At the CHGNet 0.3.0 (machine-learned potential) level, Ca₂Co₄B₄ON (Cmmm) (-2.4% strain applied along the [100] axis) (remark: without LO-TO splitting) shows a top optical phonon of 1013 cm-1.
At the PET-OMAD-S (machine-learned potential) level, SnHf₂SiO₈ (Cmmm) (remark: without LO-TO splitting) shows a top optical phonon of 799 cm-1.
According to r²SCAN, MgZn₄S₃Se₂ (R3m) (+1.2% strain applied along the [11̄00] axis) (remark: without LO-TO splitting) has a top optical phonon of 383 cm-1.
At the r²SCAN level, alpha-PbBiVO₅ (-1% strain applied along the [001] axis) (remark: without LO-TO splitting) shows a top optical phonon of 861 cm-1.